Formula; Symmetry; System; Functional; Static relative permittivity supplied to AMSET; Polar phonon effective energy ħω_eff [meV]
monoclinic Hg2BeTe3; Cc; -; phonons at Γ and the response to a field (r2SCAN+rVV10); 17.3; 12
rhombohedral PbSb2Te4; R-3m; temperature: 900, carriers: electrons, doping: 19; phonons at Γ and the response to a field (r2SCAN+rVV10); 156.1; 17
chalcopyrite BeSnAs2; I-42d; -; phonons at Γ and the response to a field (r2SCAN); 13.3; 28
rhombohedral ZnInPS; R3m; -; phonons at Γ and the response to a field (r2SCAN+rVV10); 10.9; 38
tetragonal ordered Cd0.5Zn0.5GeP2; I-4; -; phonons at Γ and the response to a field (r2SCAN); 12.8; 42
tetragonal ordered Mg0.2Zn0.8Te; I-4; temperature: 900, bands: hse06, carriers: holes, doping: 19; phonons at Γ and the response to a field (r2SCAN); 9.8; 26
AgGaTeS; Cc; -; phonons at Γ and the response to a field (r2SCAN+rVV10); 10.8; 27
monoclinic Li2SnS3; C2/c; -; phonons at Γ and the response to a field (r2SCAN+rVV10); 19.6; 43
rhombohedral Bi2SeS2; R-3m; -; phonons at Γ and the response to a field (r2SCAN+D4); 59.8; 26
orthorhombic ZnInAsSe; Pmn21; temperature: 900, bands: hse06, carriers: electrons, doping: 19; phonons at Γ and the response to a field (r2SCAN); 12.5; 27
orthorhombic CdGaSbTe; Pmn21; temperature: 300, bands: hse06, carriers: electrons, doping: 19; phonons at Γ and the response to a field (r2SCAN+rVV10); 13.4; 22
3R-MoTe2; R3m; temperature: 900, bands: hse06, carriers: holes, doping: 19; phonons at Γ and the response to a field (r2SCAN+rVV10); 16.6; 32